## InNb3O6 in P1, triclinic
r2SCAN meta-GGA results
net magnetization: 0.00 Bohr magnetons per atom

## Nb2VO5 in C2/m, monoclinic
r2SCAN+U results
net magnetization: 0.00 Bohr magnetons per atom

## In2Ge in P63/mmc, hexagonal
r2SCAN meta-GGA results
net magnetization: 0.00 Bohr magnetons per atom

## La2Mg3Ge3 in Pnma, orthorhombic
r2SCAN meta-GGA results
net magnetization: 0.00 Bohr magnetons per atom

## PbSn6GeS8 in R3, rhombohedral
r2SCAN+rVV10 results
net magnetization: 0.00 Bohr magnetons per atom

## Nb6Fe7Al16 in Fm-3m, cubic
r2SCAN meta-GGA results
net magnetization: 0.10 Bohr magnetons per atom

## V2TcCo3Si2 in Pn-3m
r2SCAN meta-GGA results
net magnetization: 0.50 Bohr magnetons per atom

## LiTi4V3N8 in R-3m, rhombohedral
r2SCAN meta-GGA results
net magnetization: 0.00 Bohr magnetons per atom